DFT results

HISS gives chalcopyrite AgAlS2 a calculated max. energy gap near EF of 3.780 eV and a calculated highest occupied to lowest unoccupied eigenvalue gap of 3.780 eV. In the lab, it shows a band gap of 3.13 eV (chalcopyrite). DD-r2SCANH predicts that Si replacing O (Si_O) (3-fold site) in o-HfO2 [#29] (1-in-16 replacement) has a calculated max. energy gap near EF of 3.390 eV and a calculated highest occupied to lowest unoccupied eigenvalue gap of 3.390 eV. Experimentally, undoped HfO2 (phase not stated) has a band gap of 5.68 eV (approximate value). LAK predicts that Ru substituting for Y (site 1 of 2) in cubic Y2O3 [Ia-3] (1 in 16) (remark: doubtful) has a calculated max. energy gap near EF of 1.687 eV. As measured, undoped Y2O3 (Ia-3) has a band gap of 5.6 eV (approximate). RS-DDH predicts that PbCd5S6 [#6] has a calculated max. energy gap near EF of 2.351 eV and a calculated highest occupied to lowest unoccupied eigenvalue gap of 2.351 eV.